{"compound": "Nb4VC5", "space_group": "R-3m", "system": "at 6 GPa", "method": "DFT-PBEsol", "electronic density of states near the Fermi level (within about 0.2 eV) [states/eV per atom]": 0.413}
{"compound": "titanium iridium oxide (TiIrO4)", "space_group": "Cmmm", "method": "RPBE", "electronic density of states near the Fermi level (within about 0.2 eV) [states/eV per atom]": 0.395}
{"compound": "BiAlCa3Ba3O2", "space_group": "P-4m2", "method": "DFT-PBE", "remark": "doubtful", "electronic density of states near the Fermi level (within about 0.2 eV) [states/eV per atom]": 0.224}
{"compound": "SiAl7", "space_group": "P4/mmm", "method": "BLYP", "electronic density of states near the Fermi level (within about 0.2 eV) [states/eV per atom]": 0.384}
{"compound": "tungsten selenide (WSe3)", "space_group": "P4/nmm", "method": "revPBE", "remark": "doubtful", "electronic density of states near the Fermi level (within about 0.2 eV) [states/eV per atom]": 0.305}
{"compound": "intermetallic PtCu2Al3", "space_group": "Fmm2", "system": "4.5 GPa", "method": "DFT-r2SCAN", "electronic density of states near the Fermi level (within about 0.2 eV) [states/eV per atom]": 0.321}
{"compound": "Sr2CuO3", "space_group": "Immm", "system": "-2.4% biaxial strain in the (001) plane, other dimensions held", "method": "DFT-PBE", "electronic density of states near the Fermi level (within about 0.2 eV) [states/eV per atom]": 0.124, "strain energy [meV/atom]": 12.82, "average in-plane stress (σ_xx + σ_yy)/2 (tensile > 0) [GPa]": -5.825}
{"compound": "potassium scandium vanadium phosphide (KSc3VP4)", "space_group": "P-43m", "system": "-2.4% (001) biaxial strain", "method": "DFT-r2SCAN", "electronic density of states near the Fermi level (within about 0.2 eV) [states/eV per atom]": 0.788}
{"compound": "D022 HfAl3", "space_group": "I4/mmm", "method": "DFT-PBEsol", "electronic density of states near the Fermi level (within about 0.2 eV) [states/eV per atom]": 0.323, "average v_F [10⁵ m/s]": 6.413}
{"compound": "intermetallic Mn3Zn2Ga", "space_group": "P4/mmm", "method": "DFT-PBE", "electronic density of states near the Fermi level (within about 0.2 eV) [states/eV per atom]": 0.675, "spin polarisation near the Fermi level [%]": -45.23, "largest local spin magnetic moment μ_spin [μ_B]": 3.018}
{"compound": "CSi7", "space_group": "P-43m", "method": "DFT-PBE", "remark": "doubtful", "electronic density of states near the Fermi level (within about 0.2 eV) [states/eV per atom]": 0.047}
{"compound": "Ti", "space_group": "Fm-3m", "system": "-3% biaxial strain in the (110) plane", "method": "LAK", "electronic density of states near the Fermi level (within about 0.2 eV) [states/eV per atom]": 1.386, "average v_F [10⁵ m/s]": 3.682}